First-principles data

monoclinic Ag₂HgSiS₃Te(010) [Cm, no. 8], 11.9-Å-thick slab
functional: vdW-DF3-opt1
remark: doubtful: it includes the strain energy of another functional's geometry
specific surface energy: 0.40 J/m^2

triclinic Fe₆PdPt₃Ni₄ [P1, no. 1]
functional: PBEsol
volume: 12.3 Å³/atom

tetragonal CrMn₂Al [P4/mmm, no. 123], neutral chromium vacancy defect (VCr), 32-site supercell, all Δμ = 0 relative to the elemental phases
functional: PBEsol
remark: doubtful
E_form: 2.88 eV

FeC6N6H8O2 [C2/m], S substituting for N (next to 2 C), 1 in 12
functional: rVV10
remark: doubtful: the cell isn't fully relaxed
calculated largest energy gap near the Fermi level: 0.412 eV
calculated gap between the highest occupied and lowest unoccupied levels: 0.000 eV

trigonal InAl₅As₂Sb₄ [P3m1, no. 156], selenium substitutional on antimony (SeSb) (site 3 of 4), on 1 of 12 sublattice sites
functional: r2SCAN
remark: doubtful
substitutional energy: -0.08 eV

tetragonal CuZn₂AlTe₄ [I-42m, no. 121], lead substitutional on aluminum (PbAl), on 1 of 5 sublattice sites
functional: SevenNet-l3i5 (machine-learned potential)
substitutional energy: 1.11 eV

orthorhombic Zr₃SiN(100) [Cmcm, no. 63], 3.4-Å-thick slab
functional: r2SCAN+SOC
calculated energy band gap: 0.00 eV

tetragonal Ag₂MnSnS₄ [I-4, no. 82], lead substitutional on tin (PbSn), on 1 of 4 sublattice sites
functional: r2SCAN
unit-cell edge length a: 5.829 Å
cell parameter along the c axis: 11.19 Å
mean distance between the dopant and its 4 nearest neighbours: 2.542 Å
relative variation of the volume per atom: 0.716 %

tetragonal HfPd₂Cu [P4/mmm, no. 123]
functional: r2SCAN
unit-cell edge length a: 3.347 Å
cell parameter along the c axis: 5.584 Å

tetragonal Sr₂PtNSb [P4/mmm, no. 123], lead substitutional on antimony (PbSb), on 1 of 6 sublattice sites
functional: optB88-vdW
remark: doubtful: it includes the strain energy of another functional's geometry
substitutional energy: 1.12 eV

monoclinic YC₂ [C2/m, no. 12]
functional: BLYP
D(E) averaged from about 0.4 eV below to about 0.4 eV above EF: 0.128 states/eV per atom

tetragonal Cu₅SnAs [P4/mmm, no. 123], neutral copper vacancy defect (VCu) (11-fold site), 28-site supercell, all Δμ = 0 relative to the elemental phases
functional: PET-OMat-S (machine-learned potential)
E_form: 0.01 eV